Simulation summary

At the DFT-r2SCAN level, Sr4GaAl3 (Pmm2) shows a real permittivity ε′ at 633 nm of -1.2 and an imaginary part of the dielectric constant at a wavelength of 633 nm of 11.
According to DFT-r2SCAN, LaGaSi (I41md, No. 109) has a real permittivity ε′ at 633 nm of 0.00 and an imaginary part of the dielectric constant at a wavelength of 633 nm of 16.
According to DFT-r2SCAN, Sr2PdAu4Sn3 (P-4m2, No. 115) has a real permittivity ε′ at 633 nm of -4.9 and an imaginary part of the dielectric constant at a wavelength of 633 nm of 16.
According to DFT-r2SCAN, Ba5Au4In (P4/mmm, No. 123) has a real permittivity ε′ at 633 nm of -3.4 and an imaginary part of the dielectric constant at a wavelength of 633 nm of 7.6.
According to DFT-r2SCAN, Ba3Cu4Si2 (C2/m, No. 12) has a real permittivity ε′ at 633 nm of -1.2 and an imaginary part of the dielectric constant at a wavelength of 633 nm of 14.
According to DFT-r2SCAN, La3Pd4Au2 (C2/m, No. 12) has a real permittivity ε′ at 633 nm of 4.5 and an imaginary part of the dielectric constant at a wavelength of 633 nm of 14.
At the DFT-r2SCAN level, CaCuZnSi2 (I-4m2, No. 119) shows a real permittivity ε′ at 633 nm of 4.7 and an imaginary part of the dielectric constant at a wavelength of 633 nm of 15.
At the DFT-r2SCAN level, Mg8PdPt2 (Immm, No. 71) shows a real permittivity ε′ at 633 nm of -13 and an imaginary part of the dielectric constant at a wavelength of 633 nm of 8.2.